First-principles data

cubic NaLuRuH6 (F-43m, No. 216), Hf at the Lu position, 1/4 substitution by r²SCAN0 (remark: doubtful) => total magnetic moment per cell 0.250 μB, largest single-site spin moment (m_max) 0.037 μB
chalcopyrite ZnSnAs2 (I-42d), Sc substituting for Sn, 1 in 10 by PBEsol => lattice parameter a 5.832 Å, c-axis lattice parameter 11.73 Å, average of the 4 shortest interatomic distances from the doping site 2.609 Å, per-atom volume change ΔV/V_0 -0.462 %
orthorhombic Au2Ag (Pnma, No. 62), (100) facet, 8.7 Å slab by r²SCAN (remark: doubtful: the k-mesh, or the interpolation on it, may be too coarse) => E_vac − E_F 4.59 eV
cubic Y3Fe4Ga4 (I-43m, No. 217), (001) facet, 10.9 Å slab by HSE12 => calculated electronic band gap 0.00 eV
rhombohedral CaLa2HfO6 (R3, No. 146), vanadium at the Hf position, 1/4 substitution by r²SCAN (remark: doubtful) => calculated width of the largest electronic gap close to E_F 2.030 eV
Pt8PdAl2 (P-1), neutral Al vacancy, 33-atom cell by PBEsol => DOS within ~0.4 eV of E_F 0.818 states/eV per atom
tetragonal Co2Pt (I4/mmm, No. 139), (110) facet, 5.6 Å slab by HISS => DOS within ~0.2 eV of E_F 0.290 states/eV per atom, spin polarisation of the electronic states near the Fermi level -30.51 %, largest single-site spin moment (m_max) 2.278 μB
InAlS2 (Ima2), (010) surface, 9.0 Å film by PBEsol => surface energy per unit area 0.31 J/m²
YScN2 (Cmmm) by AM05 => calculated highest occupied to lowest unoccupied eigenvalue gap 0.000 eV
KRhSe2 (R-3m) by PBEsol+DMFT => largest local d moment surviving at long times in the paramagnet 0.003 μB, largest unscreened (instantaneous) d-shell local moment 1.169 μB
monoclinic Ca3Ag2Ge4 (C2/m, No. 12), (010) facet, 8.7 Å slab by LDA (remark: doubtful: it includes the strain energy of another functional's geometry) => surface energy per unit area 1.01 J/m²
tetragonal Mg3ScPt12 (P4/mmm, No. 123), neutral Mg on the Pt site (site 3 of 5), supercell size: 32 atoms, reference: pure elements by SevenNet-l3i5 (machine-learned potential) => ΔE_f -0.75 eV
orthorhombic Mg3PdCu (Cmcm, No. 63) by PBEsol => Debye temperature from elastic constants 331.1 K
Pd2CuAl3 (P4/mmm) by TM => calculated electronic band gap 0.00 eV
monoclinic MgAgInSe2S (Cm, No. 8) by CAM-B3LYP => calculated electronic band gap 3.81 eV
tetragonal Au12Ag3Zn (P4/mmm, No. 123), neutral missing Ag atom (site 1 of 2), 32-atom supercell by r²SCAN => average outward displacement of the defect's nearest neighbors -0.048 Å, maximum host-atom displacement 0.074 Å